Simulation summary

formula & symmetry & method & real part of the dielectric function at 633 nm & imaginary dielectric function ε$_2$(633 nm) \\
\hline
Al1 Mn1 Mo1 Ru1 & F$\bar{4}$3m & r2SCAN meta-GGA & 3.7 & 29 \\
In2 Ni9 V1 & P4/mmm & r2SCAN meta-GGA & -11 & 27 \\
Heusler InAg$_2$Sm & - & r2SCAN meta-GGA & 2.1 & 22 \\
Ag1 In3 Y4 & P4/mmm & r2SCAN meta-GGA & -1.2 & 22 \\